## Mg$_5$CdZn$_2$O$_8$ [P4/mmm, No. 123], at 5 GPa
DFT-PBEsol results
remark: without LO-TO splitting
highest-frequency Γ mode without LO–TO splitting: 659 cm⁻¹

## Rb$_2$SeF$_4$Br$_2$ [I4/mmm, No. 139]
vdW-DF3-opt2 results
G$_{Hill}$: 3.68 GPa
VRH-averaged elastic modulus E: 10.32 GPa
second-order elastic constant C$_{11}$: 30.60 GPa
second-order elastic constant C$_{12}$: 8.37 GPa
second-order elastic constant C$_{13}$: 12.79 GPa

## BaCaPH [P6$_3$mc, No. 186]
DFT-HSE06 results
calculated min. direct gap: 2.488 eV

## Cd$_2$Pb$_2$AsP$_2$Sb [C2, No. 5]
optB86b-vdW results
remark: doubtful: it includes the strain energy of another functional's geometry
formation energy: 0.14 eV atom⁻¹